First-principles data

r2SCAN meta-GGA predicts that GaCr2Ti2S8 (space group Imm2) has an electric field gradient V_zz at Ga of -1.70 ×10²¹ V/m², a gallium electric field gradient (EFG) asymmetry parameter of 0.41, a magnitude of the Ga quadrupole coupling constant of 7.05 MHz, a highest pure quadrupole resonance frequency of gallium of 3.62 MHz, an electric field gradient V_zz at Cr of -1.03 ×10²¹ V/m² and a chromium electric field gradient (EFG) asymmetry parameter of 0.02.
r2SCAN meta-GGA predicts that ordered Cs0.5Li3.5P2O7 (space group P-1) has an electric field gradient V_zz at Cs of 8.45 ×10²¹ V/m², a cesium electric field gradient (EFG) asymmetry parameter of 0.73, a magnitude of the Cs quadrupole coupling constant of 0.701 MHz and a highest pure quadrupole resonance frequency of cesium of 0.142 MHz.
r2SCAN+rVV10 predicts that CsAmSe2 (space group R-3m) has an electric field gradient V_zz at Cs of -13.2 ×10²¹ V/m², a cesium electric field gradient (EFG) asymmetry parameter of 0.00, a magnitude of the Cs quadrupole coupling constant of 1.10 MHz, a highest pure quadrupole resonance frequency of cesium of 0.235 MHz, an electric field gradient V_zz at Se of 2.08 ×10²¹ V/m² and a selenium electric field gradient (EFG) asymmetry parameter of 0.00.
r2SCAN meta-GGA predicts that Hf8Rh2O (space group C2/m) has an electric field gradient V_zz at Rh of -11.9 ×10²¹ V/m², a rhodium electric field gradient (EFG) asymmetry parameter of 0.84, an electric field gradient V_zz at O of -1.03 ×10²¹ V/m², an oxygen electric field gradient (EFG) asymmetry parameter of 0.08, a magnitude of the O quadrupole coupling constant of 0.636 MHz and a highest pure quadrupole resonance frequency of oxygen of 0.191 MHz.
r2SCAN meta-GGA gives CaCu5Ga7 (space group Imm2) an electric field gradient V_zz at Ca of -0.47 ×10²¹ V/m², a calcium electric field gradient (EFG) asymmetry parameter of 0.83, a magnitude of the Ca quadrupole coupling constant of 0.468 MHz and a highest pure quadrupole resonance frequency of calcium of 0.093 MHz.
r2SCAN meta-GGA gives Gd(IO3)3 (space group P2_1/c) an electric field gradient V_zz at Gd of -9.83 ×10²¹ V/m², a gadolinium electric field gradient (EFG) asymmetry parameter of 0.93, a magnitude of the Gd quadrupole coupling constant of 302 MHz and a highest pure quadrupole resonance frequency of gadolinium of 172 MHz.
r2SCAN meta-GGA predicts that BaMg2 (space group Fd-3m) has an electric field gradient V_zz at Ba of 0.00 ×10²¹ V/m², an electric field gradient V_zz at Mg of 0.13 ×10²¹ V/m², a magnesium electric field gradient (EFG) asymmetry parameter of 0.00, a magnitude of the Mg quadrupole coupling constant of 0.627 MHz and a highest pure quadrupole resonance frequency of magnesium of 0.188 MHz.
r2SCAN meta-GGA predicts that Y5Sn2Si2 (space group Cmce) has an electric field gradient V_zz at Sn of 13.4 ×10²¹ V/m², a tin electric field gradient (EFG) asymmetry parameter of 0.30, an electric field gradient V_zz at Si of 3.37 ×10²¹ V/m² and a silicon electric field gradient (EFG) asymmetry parameter of 0.21.
r2SCAN meta-GGA predicts that Ti3VC4 (space group I4/mmm) has an electric field gradient V_zz at V of -1.56 ×10²¹ V/m², a vanadium electric field gradient (EFG) asymmetry parameter of 0.00, a magnitude of the V quadrupole coupling constant of 1.96 MHz and a highest pure quadrupole resonance frequency of vanadium of 0.421 MHz.
r2SCAN+rVV10 predicts that W2MoTe2Se2S2 (space group P3m1) has an electric field gradient V_zz at Mo of -7.44 ×10²¹ V/m², a molybdenum electric field gradient (EFG) asymmetry parameter of 0.00, a magnitude of the Mo quadrupole coupling constant of 3.96 MHz and a highest pure quadrupole resonance frequency of molybdenum of 1.19 MHz.
r2SCAN+rVV10 gives Bi3Sb2Te2 (space group C2/m) an electric field gradient V_zz at Sb of 12.7 ×10²¹ V/m², an antimony electric field gradient (EFG) asymmetry parameter of 0.38, a magnitude of the Sb quadrupole coupling constant of 167 MHz, a highest pure quadrupole resonance frequency of antimony of 48.8 MHz, an electric field gradient V_zz at Te of 18.8 ×10²¹ V/m² and a tellurium electric field gradient (EFG) asymmetry parameter of 0.26.
r2SCAN meta-GGA predicts that Sc3Os2Al (space group P4/mmm) has an electric field gradient V_zz at Al of -0.73 ×10²¹ V/m², an aluminum electric field gradient (EFG) asymmetry parameter of 0.00, a magnitude of the Al quadrupole coupling constant of 2.58 MHz and a highest pure quadrupole resonance frequency of aluminum of 0.775 MHz.
r2SCAN+rVV10 predicts that Pb2HgCrO6 (space group P-1) has an electric field gradient V_zz at Cr of -1.33 ×10²¹ V/m², a chromium electric field gradient (EFG) asymmetry parameter of 0.38, a magnitude of the Cr quadrupole coupling constant of 4.83 MHz and a highest pure quadrupole resonance frequency of chromium of 2.47 MHz.
r2SCAN meta-GGA predicts that Y4RhSeS2 (space group P2/m) has an electric field gradient V_zz at Rh of -5.35 ×10²¹ V/m², a rhodium electric field gradient (EFG) asymmetry parameter of 0.41, an electric field gradient V_zz at Se of 2.92 ×10²¹ V/m² and a selenium electric field gradient (EFG) asymmetry parameter of 0.48.
r2SCAN meta-GGA gives MgAg6In5 (space group C2/m) an electric field gradient V_zz at Mg of -1.04 ×10²¹ V/m², a magnesium electric field gradient (EFG) asymmetry parameter of 0.36, a magnitude of the Mg quadrupole coupling constant of 5.01 MHz and a highest pure quadrupole resonance frequency of magnesium of 1.47 MHz.
r2SCAN meta-GGA predicts that AgPdAuO4 (space group Imma) has an electric field gradient V_zz at Ag of 8.99 ×10²¹ V/m² and a silver electric field gradient (EFG) asymmetry parameter of 0.29.